{"formula": "YCo5", "sg": "P6/mmm", "case": "transition: Curie", "xc": "PBE force theorem, mean field", "mean-field Curie temperature by the force theorem [K]": 1288}
{"formula": "LaFeNi4", "sg": "Cmmm", "case": "transition: Curie", "xc": "PBE force theorem, mean field", "mean-field Curie temperature by the force theorem [K]": 734}
{"formula": "Heusler Co2MnGe", "case": "transition: Curie", "xc": "PBE force theorem, mean field", "mean-field Curie temperature by the force theorem [K]": 1196}
{"formula": "MnNiGe", "sg": "F-43m", "case": "transition: Curie", "xc": "PBE force theorem, mean field", "mean-field Curie temperature by the force theorem [K]": 939}